DFT results

We ran v2-sregTM on a (1 0 1)-oriented ZnIr2Sc3 surface (P4/mmm) (t_film = 9.1 Å) (remark: doubtful) and found that its density of states within about 0.2 eV of the Fermi level is 0.746 states/eV per atom. We ran TM on a (11-20)-oriented Ir3Ru surface (R-3m) (t_film = 6.7 Å) and found that its density of states within about 0.2 eV of the Fermi level is 1.449 states/eV per atom. We ran MS-PBEl on a (0 0 1)-oriented Y4CTe2 surface (C2/m) (t_film = 21.8 Å) and found that its density of states within about 0.2 eV of the Fermi level is 0.592 states/eV per atom. We ran DFT (PBEsol) on a (11-20)-oriented Sn6AuPd3 surface (R-3m) (t_film = 6.6 Å) (remark: doubtful) and found that its density of states within about 0.2 eV of the Fermi level is 0.516 states/eV per atom. When a (11-20)-oriented Ti4SiC2As surface (P-6m2) (t_film = 6.2 Å) is calculated with vdW-DF3-opt1, the density of states within about 0.2 eV of the Fermi level is 0.601 states/eV per atom. When a (1 0 0)-oriented PtCs3O4 surface (I4/mmm) (t_film = 13.5 Å) is calculated with SOGGA, the density of states within about 0.2 eV of the Fermi level is 1.491 states/eV per atom. When a (1 1 0)-oriented Ru3Sc4Si surface (P4/mmm) (t_film = 6.9 Å) is calculated with SG4, the density of states within about 0.2 eV of the Fermi level is 0.871 states/eV per atom. When the (110) surface of Mg8In3 (C2/m) (8.1 Å film) is calculated with DFT (PBEsol), the density of states within about 0.2 eV of the Fermi level is 0.472 states/eV per atom. When a (0 0 1)-oriented Cu6Ni surface (C2/m) (t_film = 7.5 Å) is calculated with r2SCAN meta-GGA, the density of states within about 0.2 eV of the Fermi level is 0.407 states/eV per atom. We ran DFT (PBEsol) on a (1 0 1)-oriented SnAg4Sb surface (P4/mmm) (t_film = 13.6 Å) (remark: doubtful) and found that its density of states within about 0.2 eV of the Fermi level is 0.353 states/eV per atom. When a (11-20)-oriented slab of ZnTaTiC (~9 Å thick, indexed on the ordered crystal's axes, outermost Ti replaced by Al) is calculated with HSE12s+SOC, the density of states within about 0.2 eV of the Fermi level is 0.364 states/eV per atom. We ran optB86b-vdW on the (110) surface of TiPdZnAl (F-43m) (4.4 Å film) and found that its density of states within about 0.2 eV of the Fermi level is 1.128 states/eV per atom.